La6NiSn2 in Fm-3m by DFT (r2SCAN) => volume-normalised absorption cross-section of a small spherical particle in water over 400–700 nm 17 μm²/μm³, volume-normalised absorption cross-section of a small spherical particle in water over 700–1350 nm 5.9 μm²/μm³
Fe2Rh6Pt in C2/m by DFT (r2SCAN) => average net Bader charge per Fe atom 0.78 e, average net Bader charge per Rh atom -0.17 e, average net Bader charge per Pt atom -0.54 e
MgNiO7P2 in P-1 by r2SCAN+U => occupation n_3d per Ni atom 8.2, mean energy of the filled nickel 3d states measured from the valence band edge -2.43 eV, occupation n_3p per P atom 1.1, mean energy of the filled phosphorus 3p states measured from the valence band edge -5.61 eV, occupation n_2p per O atom 5.1, mean energy of the filled oxygen 2p states measured from the valence band edge -3.14 eV
Ba2MgBi2 in Cmc21 by r2SCAN+rVV10 shifted to the HSE06 gap => long-wavelength index of refraction 3.22, high-frequency dielectric constant 10.4, refractive index at 589 nm 4.11, long-wavelength birefringence 0.037, Δn(589 nm) 0.411, direct optical absorption onset E_onset at 1 μm⁻¹ 1.11 eV
sodium iron selenide NaFeSe2 in C2/c by r2SCAN shifted to the HSE06 gap => n (λ = 589 nm, E at 48° to a) 2.92, nb(589 nm) 2.94, n at 589 nm along the indicatrix axis 15° from the crystallographic c axis 3.40
NS4Sc5 in I4/mmm by DFT (r2SCAN) => atomic volume 16.6 Å³/atom
La6N4P in Cmcm by hybrid DFT (HSE06) => size of the largest magnetic moment inside any lanthanum atomic sphere 0.11 Bohr magnetons
calcium silver phosphide CaAg4P2 in R-3m by DFT (r2SCAN) => atomic volume 18.8 Å³/atom
potassium phosphide K3P in P63/mmc by r2SCAN+rVV10 => avg. Bader vol. (K) 26.0 Å3, avg. Bader vol. (P) 59.1 Å3
Pd-Pt-Zn compound PdPt2Zn in Cmmm by DFT (r2SCAN) => compression modulus 216 GPa
Chevrel-phase AgMo6Se8 by DFT (r2SCAN) (remark: metallic, and in good metals electrons carry most of the heat) => Pugh's ratio B/G 4.36, longitudinal sound velocity 3.16 km/s, transverse wave speed cT 1.33 km/s, average sound velocity 1.50 km/s, Debye temperature TD 162 K, minimum lattice contribution to the thermal conductivity 0.43 W m⁻¹ K⁻¹
Ca-Mg-In compound CaMg6In4 in P-6m2 by DFT (r2SCAN) => atomic volume 24.9 Å³/atom
Rh3IrSn4 in Pm by DFT (r2SCAN) => atomic volume 18.9 Å³/atom
C49 HfSi2 by DFT (r2SCAN) => shear modulus μ 102 GPa, elastic modulus (E) 244 GPa, Poisson ratio 0.20, theoretical density 8.02 g/cm^3, bulk modulus 132 GPa, universal anisotropy factor AU 0.31; vs expt.: density 8.03 g/cm³ (theoretical density)
cesium vanadium oxide CsV3O8 in P21/m by DFT (r2SCAN) => first-neighbor distance r(V–O) 1.59 angstrom, first-neighbor distance r(Cs–O) 3.03 angstrom
ZrTa2NbB4 in Pmm2 by DFT (r2SCAN) => real part of the relative permittivity at 633 nm 1.7, ε″(633 nm) 19